DFT results

amorphous oxide with a metal composition of In:Ga:Zn = 1:1:2, In atom (bonded to 5 O; 3.16 Å from the defect) at interstitial H (charge -1; as H on metal; nearest metals Zn at 1.7 Å, In at 2.1 Å, Zn at 2.3 Å, Ga at 2.6 Å and In at 3.2 Å) by DFT-r2SCAN (remark: such values missed their lab check, which had only other elements; a learned potential made the glass; usually not the lowest form at this charge) -> ¹¹⁵In quadrupolar coupling constant C_Q -167 MHz, EFG asymmetry parameter η 0.45
Hf(NH)I* → HfNI* + H* on Hf/N-terminated HfN(100) by RPBE//rev-vdW-DF2 (remark: this method puts whole depositions too far uphill; the program warned about an electronic state) -> ΔrE for separately adsorbed species 0.33 eV
H⁺ release in aqueous medium ([B(OH)3] + H2O ⇄ [B(OH)4]⁻ + H⁺) by r2SCAN-D4/SMD//B3LYP-D4 with 12 explicit outer waters (remark: the same calculation in ωB97M-V/SMD missed its lab check; the method's mean absolute error on like measurements is 2.6 log units) -> −log Ka at 25 °C 6.3
gas-phase reaction ZnMeEt → ZnMe + Et by a collision-limit estimate on ωB97M(2)//PBE0-D3(BJ) (remark: not checked against measurements) -> log10 k∞ (s⁻¹), upper bound, 200 °C -13.4, log10 k∞ (s⁻¹), upper bound, 300 °C -7.8, log10 k∞ (s⁻¹), upper bound, 400 °C -3.9